LC-ωPBE-D3(BJ)/SMD//B3LYP-D4 run on Nb-O hydrolysis step in acidic wet etching of Nb2O5 (modeled by the NbO(OH)2-ONbO(OH)2 cluster) with aqueous H3O⁺, 3 further explicit waters, etchant at 1 mol/L, hydrolysis (remark: this method missed its lab check; the change with temperature is unreliable; the metal has fewer neighbors than in many solids, so may react far more easily than its film; the metal may hold too few waters; ωB97M-V's barriers on metals are below measured ones; forms with a further bridge, which can be much lower, were left out) finished: log₁₀(k_TST/s⁻¹) per bond (80 °C, [etchant] = 1 M) = 8.8, log₁₀(k_TST/s⁻¹) per bond (160 °C, [etchant] = 1 M) = 8.6
HSE06 ΔSCF on r2SCAN geometries run on 2H-AlN, defect pair of Ga at the Al position and the N self-interstitial, charge +3, atom: Al with 5 N at 1.84 to 2.30 Å and 3 Al at 2.59 to 2.60 Å, 2.3 Å from the defect (remark: such values missed their lab check, which had only other elements) finished: Al 2p core-level shift (CLS) referenced to the ideal bulk crystal = 1.77 eV
RPBE//rev-vdW-DF2 run on step cyclo[C(CH3)(SiH2)CHCHCHCH]* → (C5H4CH3)* + SiH2* on Si-terminated ZrSi2(021) (axes c < a < b) (remark: not checked against measurements) finished: energy change of the surface reaction, each species adsorbed on its own = -0.52 eV
ωB97M-V//r2SCAN+rVV10 run on SiCl2 adsorbate on a bare m-ZrO2(-111) slab, coverage 0.75 per nm², intact (remark: not checked against measurements) finished: Ead (negative values indicate attraction to the surface) = -3.15 eV
hybrid DFT (HSE06) run on oxygen vacancy near the interface of germanium (001) with GeO2, 0.4 Å into the amorphous GeO2 from interface 1, at a site bonded to 2 Ge (remark: one site in one model; one charge is only metastable; not converged with the cell's size; this method missed its lab check; includes rebonding) finished: mass-weighted displacement ΔQ between charge states +2 and 0 = 23.1 amu^½ Å
HSE06 on r2SCAN+rVV10 geometries run on PtSSe (S-Pt-Se from the top) on HfS2 in the AbC BcA stacking, sites lettered from the bottom, anions in capitals, strained to a common lattice (remark: not checked against measurements) finished: valence band maximum at the Γ point with respect to the top-surface vacuum level = -6.974 eV, wavefunction weight on layer 1 from the bottom at the valence band edge Ev = 0.00 %, wavefunction weight on layer 2 from the bottom at the valence band edge Ev = 100 %, conduction band minimum at M relative to the top vacuum level = -5.721 eV, CBM weight on layer 1 from the bottom = 100 %, CBM weight on layer 2 from the bottom = 0.00 %
r2SCAN ΔSCF on r2SCAN+rVV10 geometries run on bare Cu(111) slab, surface Cu atom (bonded to H and 9 Cu, and to O of the adsorbate; 0.2 Å above the adsorbate-free surface's top heavy atom) beside the adsorbed product of the step OH* → O* + H* (earlier: OH is adsorbed alone), coverage 1.14 per nm² (remark: the product may have lower forms) finished: Cu 2p3/2 binding energy (referenced to the Fermi level, calibrated to one measured line) = 932.46 eV, Cu 2p3/2 BE shift from the substrate signal = -0.34 eV, Cu 2p3/2 initial-state shift vs. the substrate line = -0.08 eV, core-hole screening contribution to the Cu 2p3/2 BE shift relative to the substrate signal = -0.26 eV
hybrid DFT (HSE06) run on ZrSiO4 in I41/amd, interstitial H, charge 0, spin 1/2, about C1 symmetry, nucleus: Si with 4 O at 1.60 to 1.69 Å, 3.87 Å from the atom with the most spin (remark: this charge is never the stable one) finished: spin-up minus spin-down electron count in the atom's Voronoi cell = 0.002 electrons, Ns↑ − Ns↓ in the atom's PAW sphere = 0.001 electrons, PAW-sphere p spin population of the atom = 0.001 electrons
DFT (r2SCAN) run on amorphous InGaZnO_x (In/Ga/Zn molar ratio 1/3/2), O atom (bonded to 1 In and 2 Ga; 3.03 Å from the defect) at an O vacancy with one H 2.5 Å away (charge -1; as H on metal; the missing O was bonded to 2 In, 1 Ga and 1 Zn; the metals nearest to the vacant site are In at 1.8 Å, In at 1.9 Å, Ga at 2.3 Å, Zn at 2.5 Å and Zn at 3.7 Å) (remark: such values missed their lab check; a learned potential made the glass; metals trap two of the electrons, and in HSE06 such forms are almost never as stable as charge +1) finished: ¹⁷O C_Q = 5.66 MHz, EFG asymmetry parameter η = 0.35
DFT (r2SCAN) run on amorphous InGaZnO_x (In/Ga/Zn molar ratio 2/1/3), O atom (bonded to 1 In and 2 Zn; to 2 In and 2 Zn without the defect; 2.28 Å from the defect) at an O vacancy holding two H (charge +2; as one H on metal and a hydroxyl; the missing O was bonded to 1 Ga and 3 Zn; nearest metals Zn at 1.9 Å, Zn at 2.0 Å, Zn at 2.3 Å, Ga at 3.1 Å and Zn at 3.4 Å) (remark: not checked against measurements; a learned potential made the glass; without the cell's charged background, about 0.2 eV higher per unit of positive charge; with the core hole its sign may differ) finished: ΔEB(O 1s, initial state) with respect to the pristine-film O average = -0.32 eV, ΔEB(O 1s, initial state) with respect to the same site in the defect-free cell = 0.02 eV
rev-vdW-DF2 run on elementary step CH3CHCHC* → CH2CHCHC* + H* at the Al/Ru-terminated (110) surface of RuAl finished: stretched C-H bond length in the TS geometry (bond breaking) = 1.41 angstrom, magnitude of the imaginary frequency at the transition state in the rigid-slab approximation = 640 cm^-1, net atomic Bader charges summed over the adsorbate in the transition state = -1.06 e, ZPE difference between transition state and initial state = -0.15 eV
hybrid DFT (HSE06) run on Zn4SeS3 in #215, C at the Se position, an ordered alloy finished: d_min(C–S), q = +4 = 1.67 angstrom, carbon displacement from the lattice site in the +4 charge state = 2.40 angstrom, d_min(C–S), q = +3 = 1.77 angstrom, carbon displacement from the lattice site in the +3 charge state = 2.32 angstrom, d_min(C–S), q = +2 = 1.70 angstrom, carbon displacement from the lattice site in the +2 charge state = 1.23 angstrom
DFT (LDA) run on polar Pca2₁ phase of HfO2 with 12.5 cat.% Y and compensating vacancies on 3.12% of O sites, (001) film at -2% biaxial strain, one quasi-random Hf28Y4O62 cell (remark: not checked against measurements) finished: lattice parameter a = 5.084 angstrom, cell parameter b = 4.916 angstrom, lattice constant c = 5.135 angstrom
optB86b-vdW on r2SCAN geometries run on Mo3Al intermetallic in #223, vacancy-mediated Co diffusion, on Mo's site, paired with a vacancy of Mo finished: μ(Co) in the lowest-energy state = 0 Bohr magnetons
hybrid DFT (HSE06) run on a Ga vacancy near the interface of pseudomorphic Al0.5Ga0.5N on GaN(0001), 1.6 Å into the GaN from interface 2, the N face, (000-1), of GaN against Al0.5Ga0.5N, at a site bonded to 4 N (remark: one site in one model; this method missed its lab check) finished: ε_vert(0→-1) − E_VBM(GaN) = 1.82 eV, energy gained by relaxing the defect in charge state -1 from the geometry of charge state 0 = 0.48 eV, ε_vert(-1→0) − E_VBM(GaN) = 0.86 eV, energy gained by relaxing the defect in charge state 0 from the geometry of charge state -1 = 0.49 eV, mass-weighted displacement ΔQ between charge states 0 and -1 = 1.5 amu^½ Å
r2SCAN+rVV10 run on a single Au adatom on Ta(110) under 3% of biaxial tension (remark: this method missed its lab check on metal adatoms; the program warned about an electronic state) finished: adsorption energy relative to the free atom (negative = bound) = -4.763 eV
DFT (PBEsol) run on Ni in #225, close-packed ledge of type A, with a fourfold microfacet, on (111)-oriented surfaces, unreconstructed, one layer high, from the vicinal (557) surface with terraces 12.0 Å wide finished: drop in ledge energy per repeat length on geometry optimization = 51 meV, excess broken bonds over the flat terrace per repeat unit of the step edge (bond length ≤ 2.94 Å) = 2, step-edge repeat length = 2.45 angstrom, step height = 2.00 angstrom
r2SCAN+rVV10 run on Si0.5Ge0.5(100) (2×1) reconstruction with one F on each atom of the dimers, etch step F(g) → F (on the site's own Si), with the surface's Si-Si parted (the first reaction of F• near the Si-Ge dimer bond of (*GeF)(*Si)2SiF), at a site where one Si atom starts bonded to F at 1.59, Si at 2.35, Si at 2.36, Ge at 2.47 Å, 1.22 nm² cell (remark: not checked against measurements; its electronic state is in doubt; one random arrangement of the alloy) finished: ΔE_rxn (separated reactants → product) = -3.65 eV
r2SCAN molecular dynamics run on HfO2(-111) (monoclinic, clean surface), recoil ejection of Hf from the surface, kick 25° from the outward normal at a random open azimuth to the Hf atom, which has 6 Hf-O bonds to the surface and lies 0.91 Å below the highest atom, 1.31 nm² cell at 0 K, one trajectory after a recoil of 28.91 eV, the departing fragment being the kicked atoms with any ligands that hung on them, less any that have broken away (remark: may be off, as the trajectory didn't conserve energy well) finished: normal-component kinetic energy of the leaving fragment at 94.41 fs = 4.35 eV, normal-component kinetic energy of the leaving fragment at 120 fs = 2.99 eV, normal-component kinetic energy of the leaving fragment at 152.74 fs = 2.01 eV, normal-component kinetic energy of the leaving fragment at 186.73 fs = 2.03 eV, normal-component kinetic energy of the leaving fragment at 218.57 fs = 1.77 eV, normal-component kinetic energy of the leaving fragment at 260.73 fs = 0.84 eV
RPBE ΔSCF on r2SCAN+rVV10 geometries run on bare Pt(111) slab, C atom (bonded to 3 H and N; one of 4 alike) of intact adsorbed SiMe2(NMe2)2, coverage 0.94 per nm² (remark: its lab check passed, but had no case like this) finished: C 1s binding energy (referenced to the Fermi level, calibrated to one measured line) = 285.37 eV
r2SCAN on r2SCAN+rVV10 geometries run on β-Si3N4(0001) with 6.0 NH2 and 6.0 NH per nm², C atom (in a molecule with no bond to the surface; bonded to 3 H and C; one of 6 alike) of intact adsorbed 2,2,6,6-tetramethyl-3,5-heptanedione (enol), coverage 0.67 per nm² finished: ground-state Bader charge of C = -0.03 e, Bader charge on C in the core-hole state, including the charge of the hole = -1.11 e, increase in the adsorbate's Bader electron population with the core hole (an overestimate of the charge transfer) = 0.06, spread of initial-state C 1s binding-energy shifts over like sites (maximum minus minimum) = 0.37 eV
ωB97X-D3(BJ) run on gas-phase silylation reaction VOCl3 + SiHCl3 → VO(SiCl3)Cl2 + HCl finished: V–Cl bond distance (reacting bond, first reactant) = 2.12 angstrom, Mayer bond order in reactant 1 of the V–Cl bond involved in the reaction = 1.12, atomic charge of V in the first reactant from Hirshfeld population analysis = 0.45 e, length of the reacting H–Si bond in the second reactant = 1.47 angstrom, Mayer bond order of the reacting H-Si bond in the second reactant = 0.94
RPBE on rescaled r2SCAN geometries run on tungsten carbide (WC) in #187, bromine trapped by the tungsten vacancy, Br next to 6 C and 2 W (remark: not checked against measurements; the small cell strains the interstitial, raising its energy) finished: Eb of interstitial Br to the vacancy (no ZPE, Eb > 0 for attraction) = 7.59 eV, trapping energy of interstitial bromine at the vacancy (positive if trapping is favourable, including r2SCAN zero-point energy) = 7.62 eV
DFT (r2SCAN) run on zinc-blende ZnSe in #216, Se-on-Zn antisite defect, net spin 1 μB at charge +1 and 0 μB at charge 0 (remark: from an extrapolated curve; such barriers missed their lab check, and real ones can be far lower) finished: height of the crossing point above the initial-state minimum in the configuration coordinate diagram, electron capture at q = +1 = 0.41 eV
DD-r2SCAN run on zinc-blende GaP in F-43m, Nb on Ga's site, net spin 2 μB at charge 0 and 1 μB at charge -1 (remark: the spin is unsure) finished: (0/-) CTL above the VBM = 2.20 eV, (0/-) CTL below the CBM = 0.15 eV
hybrid DFT (HSE06) run on 4H-SiC in #186, defect pair of Cl at the C position and Ga at the Si position, 4H polytype, charge -1, spin 1/2, on the hexagonal site of C and the hexagonal site of Si, about C1 symmetry, nucleus: Ga with 3 C at 1.93 to 1.94 Å and 1 Cl at 2.32 Å, part of the defect, 3.83 Å from the atom with the most spin (remark: the isotropic part lacks core polarization) finished: gallium-69 contact hyperfine constant = -0.45 MHz, axial hyperfine coupling constant b of ⁶⁹Ga (with A∥ = a + 2b) = 0.07 MHz
PBEsol on rescaled r2SCAN geometries run on Ru2Al3 intermetallic in #139, freestanding 0.87-nm-thick (110)-oriented thin film, 4 atomic layers, 300 K, current along [1-1-1] (remark: not checked against measurements) finished: ballistic conductance per unit width at E − EF = -0.2 eV = 5.43 G₀/nm, ballistic conductance per unit width at E − EF = -0.1 eV = 5.17 G₀/nm, ballistic conductance per unit width at E − EF = +0.1 eV = 4.96 G₀/nm, ballistic conductance per unit width at E − EF = +0.2 eV = 4.47 G₀/nm
rev-vdW-DF2 run on W(110) bearing 0.5 ML O at threefold hollow sites in a (2×1) arrangement, band of the W-O stretch of O bonded to Hf and three W (the 3rd highest in wavenumber of 3 such; one mode per cell) at the reacting site after the step HfCl4 → HfCl3* + Cl*, 1.1 nm² cell (remark: the product may have lower forms) finished: d_avg of the bonds involved in the stretching mode = 2.266 angstrom
rev-vdW-DF2 run on adsorbate-free Ru(0001) surface, ordered monolayer of the alkyne C12H5F17 (R-C≡CH → RCC* + ½ H2, R = 1H,1H,2H,2H-perfluorodecyl), 2.65 molecules per nm², 1 per cell (remark: this kind of calculation missed its lab check; such changes were mostly too negative) finished: work function change upon coating = 0.41 eV
r2SCAN with half a core hole run on amorphous InGaZnO_x (In/Ga/Zn molar ratio 1/1/4), O atom (neighbours Zn at 2.00 Å (which has 4 O), Zn at 2.00 Å (5 O), In at 2.08 Å (5 O), Ga at 2.15 Å (5 O)), defect-free, quenched sample 6, 1 eV broadening, energy scale calibrated to ZnO's measured peak (remark: not checked against measurements; a learned potential made the glass) finished: O K-edge absorption cross section at the 1st of 3 peaks = 1.03 Mb, O K-edge absorption cross section at the 2nd of 3 peaks = 0.76 Mb, peak absorption cross section σ_peak at the oxygen K edge (3rd peak out of 3) = 0.53 Mb
PBEsol ΔSCF on r2SCAN+rVV10 geometries run on silanol-terminated SiO2 (α-cristobalite, (101) face) with 4.9 single ≡Si–OH sites per nm², N atom (in C10H24N3O3W; bonded to C and W; one of 2 alike) of the adsorbed product of the step O-W(NtBu)2(NMe2)* + O3 → O-W(NtBu)2(NMeCH2-OOOH)* (earlier: W(NtBu)2(NMe2)2 binds at O-H and loses NMe2 as HNMe2), coverage 0.61 per nm² (remark: not checked against measurements; the product may have lower forms) finished: core-level N 1s binding-energy shift (relative to N bonded to C and W in gaseous W(NtBu)2(NMe2)2) = 0.74 eV
DFT (r2SCAN) run on niobium boride (Nb5B6) in #65, with the a axis shorter than b (remark: not checked against measurements) finished: total Fermi surface area, summed over both spins = 24.3 Å⁻², average Fermi velocity = 6.56 ×10⁵ m/s, Fermi-level DOS per atom = 0.269 states/(eV atom)